Simulation summary

* RbIn2BiI6 (R3): PET-MAD-S 1.6 (machine-learned potential) E_f -0.9 eV/atom
* tetragonal CuAuHgSiSe4 (I-4): PBEsol frequency of the highest optical mode at Γ in the computed cell 381.3 cm⁻¹, Voigt–Reuss–Hill shear modulus 18.68 GPa, Young's modulus (Voigt–Reuss–Hill average) 51.24 GPa, Poisson's ratio (Hill) 0.371, polycrystalline longitudinal sound velocity 3.615 km s⁻¹, polycrystalline shear wave velocity 1.635 km s⁻¹
* orthorhombic lutetium gallium telluride (LuGaTe3) (Cmc21): rVV10 average volume per atom 34 Å³/atom
* monoclinic InGa3N3As (Cm), biaxial ε∥ = +1%, (010) plane: r2SCAN density of states within about 0.2 eV of the Fermi energy 0.057 states/eV per atom, ΔE vs. the undeformed cell 2.515 meV/atom, half-trace of the in-plane stress tensor (compression negative) 2.622 GPa
* orthorhombic calcium indium oxide (CaIn2O4) (Cmcm), cell parameters taken from CaSc2O4: GW (G₀W₀@r2SCAN) calculated direct gap Eg,dir 3.947 eV [measured: unstrained CaIn2O4 (Pnma): band gap 3.2 eV (powder, approximate, RuO2-loaded photocatalyst)]
* tetragonal intermetallic Fe2Co3 (I4/mmm): HSE06 net magnetization 2.3 μB/atom
* monoclinic TiWS2Se2 (Cm): GFN1-xTB (tight binding) (remark: doubtful: it relaxed to a cell whose proportions differ from the given one's by over 8%) bulk modulus K 49 GPa
* orthorhombic Zn5Se2S2Te (Imm2): Stillinger-Weber (force field) bulk modulus K 81 GPa
* monoclinic barium strontium silver sulfide (Ba3SrAg4S6) (Cm): OFR2 calculated bandgap 1.5 eV
* Mn2GaSi (P4/mmm): PET-OMat-S (machine-learned potential) lowest zone-center optical phonon frequency (negative if imaginary) 120.1 cm⁻¹
* orthorhombic CdBe3S3Se (Pmm2), ε = +3% along [100], all other strain components zero: PBEsol calculated direct gap Eg,dir 2.395 eV
* β-Ga2O3, biaxial ε∥ = -3%, (001) plane: r2SCAN maximum distance from Ga to its first-shell neighbors 2.031 Å, lattice strain perpendicular to the (001) planes 2.145 %
* HfTiAl6 (P-6m2): r2SCAN+D3(BJ) E_f -0.3 eV/atom
* rhombohedral ordered AlSb0.75As0.25 (R-3m): HSEsol density of states within about 0.2 eV of the Fermi energy 0.352 states/eV per atom
* tetragonal intermetallic Ta2CoRu5 (I4/mmm), under an applied pressure of 3 GPa: MACE-MPA-0 (machine-learned potential) (remark: without LO-TO splitting) ω_max(Γ) 237 cm⁻¹
* BaCdOSe (P63mc): PBEsol static k value 12
* cubic zinc silicide (Zn2Si) (Fm-3m), biaxial ε∥ = +1%, (001) plane: PBEsol lowest zone-center optical phonon frequency (negative if imaginary) 133.3 cm⁻¹
* cubic Pb (Im-3m): PBEsol density 11.55 g/cm³, mean nearest-neighbour (NN) spacing 3.382 Å, cell length a 3.905 Å, shortest Pb nearest-neighbor distance 3.382 Å [measured: Pb (Fm-3m): density 11340 kg/m³ (sheet)]
* orthorhombic scandium hafnium selenide (Sc2HfSe4) (Cmmm): PBEsol bulk modulus K 69 GPa
* tetragonal intermetallic Pt2AuCu (P4mm): rev-vdW-DF2 calculated bandgap 0.0 eV
* rhombohedral CaSc2B2O7 (R32), under an applied pressure of 2 GPa: r2SCAN (remark: without LO-TO splitting) ω_max(Γ) 1258 cm⁻¹
* CaGe2Zn2 (I4/mmm): vdW-DF2 E_f -0.3 eV/atom
* SnGe2Si5 (Pmm2), -1.2% biaxial strain in the (100) plane: GFN1-xTB (tight binding) ΔE vs. the undeformed cell 3.084 meV/atom, half-trace of the in-plane stress tensor (compression negative) -1.701 GPa
* Cd3HgS2Se2 (R3m): r2SCAN+D3(BJ)-ATM reciprocal of the direction-averaged inverse hole effective mass 0.196 m0